First-principles data

clean (0001) surface of ruthenium, reaction [C2H2N3]H* + Hf(NMe2)4 → [C2H2N3]Hf(NMe2)3* + HNMe2 (Hf(NMe2)4 = tetrakis(dimethylamido)hafnium) at a full inhibitor layer of 1,2,4-triazole (bound by triazole → C2H3N3*; 3.8 per nm²), at a gas pressure of 10 Pa, in a 1.57 nm² simulation cell by transition-state theory on r²SCAN+rVV10 (remark: not checked against measurements; with estimated vibrations) → log10 of the pre-exponential factor for the reaction from the adsorbed state in s⁻¹ at 250 °C 8.6, log10 of the first-order rate constant for reaction of the adsorbed species, in s⁻¹, at 250 °C 1.3
amorphous SiO2 with 4.1 OH per nm², reaction O-H* + Ru(tmm)(CO)3 → O-Ru(CO)3(tmm·H)* (Ru(tmm)(CO)3 = tricarbonyl(trimethylenemethane)ruthenium) at a full inhibitor layer of 1,2,4-triazole (bound by triazole + OH* → C2H2N3* + H2O; 3.4 per nm²), 1.45 nm² cell, gas at 10 Pa by transition-state theory on r²SCAN+rVV10 (remark: not checked against measurements; an unconfirmed saddle; one patch of a glass that a learned potential made; the slab has a lower form; with estimated vibrations) → log10 of the pre-exponential factor for the reaction from the adsorbed state in s⁻¹ at 250 °C 11.9, log10 of the first-order rate constant for reaction of the adsorbed species, in s⁻¹, at 250 °C -8.3
a-Si3N4 surface bearing 4.3 NH2 groups and 4.3 NH groups per nm², reaction [C2H3O2]* + Ru(EtCp)(NC4H4) → EtCp* + [C2H3O2]Ru(NC4H4) (Ru(EtCp)(NC4H4) = (ethylcyclopentadienyl)(pyrrolyl)ruthenium) at a full inhibitor layer of acetic acid (bound by AcOH + NH2* → C2H3O2* + NH3; 4.3 per nm²), less one molecule per cell,, at a gas pressure of 10 Pa, in a 1.16 nm² simulation cell by transition-state theory on r²SCAN+rVV10 (remark: not checked against measurements; from a constrained structure, not a true saddle; its edge-sharing tetrahedra may be unusually reactive; one patch of a glass that a learned potential made; the slab has a lower form; with estimated vibrations) → log10 of the pre-exponential factor for the reaction from the adsorbed state in s⁻¹ at 250 °C 12.2, log10 of the first-order rate constant for reaction of the adsorbed species, in s⁻¹, at 250 °C -38.2
clean (110) surface of tungsten, reaction HfCp(NMe2)3 → Hf(C5H5)(NMe2)2* + NMe2* (HfCp(NMe2)3 = (cyclopentadienyl)tris(dimethylamido)hafnium), at a gas pressure of 10 Pa, in a 1.13 nm² simulation cell by transition-state theory on r²SCAN+rVV10 (remark: this method missed its lab check on sticking probabilities; crowded by its periodic images; the adsorbed molecule has a nearly broken bond; with estimated vibrations) → log10 of the pre-exponential factor for the reaction from the adsorbed state in s⁻¹ at 250 °C 10.8, log10 of the first-order rate constant for reaction of the adsorbed species, in s⁻¹, at 250 °C -1.4
bare TiN(100) slab, reaction MoCp2H2 → MoH2(C5H5)* + C5H5* (MoCp2H2 = bis(cyclopentadienyl)dihydridomolybdenum) at a full inhibitor layer of acetic acid (bound by AcOH → C2H3O2* + ½ H2; 5.6 per nm²), at a gas pressure of 10 Pa, in a 1.78 nm² simulation cell by transition-state theory on r²SCAN+rVV10 (remark: not checked against measurements; from a constrained structure, not a true saddle; with estimated vibrations) → log10 of the pre-exponential factor for the reaction from the adsorbed state in s⁻¹ at 250 °C 12.3, log10 of the first-order rate constant for reaction of the adsorbed species, in s⁻¹, at 250 °C -33.6
non-crystalline HfO2 with 6.7 surface OH groups per square nanometer, reaction O-[C3H9Si]* + HfCp(NMe2)3 → O-Hf(C5H5)(NMe2)2* + [C3H9Si]NMe2 (HfCp(NMe2)3 = (cyclopentadienyl)tris(dimethylamido)hafnium) at a full inhibitor layer of (dimethylamino)trimethylsilane (bound by SiMe3(NMe2) + H* → SiC3H9* + C2H7N; 2.5 per nm²), at a gas pressure of 10 Pa, in a 1.19 nm² simulation cell by transition-state theory on r²SCAN+rVV10 (remark: not checked against measurements; a higher saddle may lie on the way; from a constrained structure, not a true saddle; one patch of a glass that a learned potential made; the true top may be higher; with estimated vibrations) → log10 of the pre-exponential factor for the reaction from the adsorbed state in s⁻¹ at 250 °C 8.1, log10 of the first-order rate constant for reaction of the adsorbed species, in s⁻¹, at 250 °C -16.5
non-crystalline Al2O3 with 7.2 surface OH groups per square nanometer, reaction MoCl5 → MoCl4* + Cl* at a full inhibitor layer of HCOOH (bound by HCOOH + OH* → CHO2* + H2O; 4.5 per nm²), less one molecule per cell,, at a gas pressure of 10 Pa, in a 1.11 nm² simulation cell by transition-state theory on r²SCAN+rVV10 (remark: not checked against measurements; from a constrained structure, not a true saddle; one patch of a glass that a learned potential made; the slab has a lower form; with estimated vibrations) → log10 of the pre-exponential factor for the reaction from the adsorbed state in s⁻¹ at 400 °C 11.3, log10 of the first-order rate constant for reaction of the adsorbed species, in s⁻¹, at 400 °C -4.0